In1 La3 O6 (Cmc2_1, orthorhombic) by HSE06 → mean atomic volume 16.4 Å3/atom
Pt1 Rh1 Si1 (P4/nmm, tetragonal) by r2SCAN → enthalpy of formation -0.83 eV atom⁻¹
Ag1 Ge2 O12 Sc2 Sr2 V1 (I4_1/acd, tetragonal) by TASK → calculated difference between the minimum direct gap and the fundamental gap with the TASK functional 0.00 eV
ordered Ge0.5Si0.5As (P3m1, trigonal) by TASK → calculated difference between the minimum direct gap and the fundamental gap with the TASK functional 0.83 eV
S4 Se2 Si3 (Fdd2, orthorhombic) by r²SCAN+rVV10 → enthalpy of formation -0.65 eV atom⁻¹
brannerite-type cadmium metavanadate (C2/m, monoclinic) by a fit to the RPA's screening (on r²SCAN's bands) → reciprocal screening length 1.40 Å⁻¹
Be4 Ge1 Te5 (P3m1, trigonal) by HSEsol → calculated minimum direct band gap 2.19 eV, theoretical density 5.39 g/cm^3, decomposition energy ΔEd (compound minus competing phases) 42 meV per atom
Rh2 Y2 Zr3(1 1 1) (C2/c, monoclinic) by r2SCAN → E_vac − EF 2.91 eV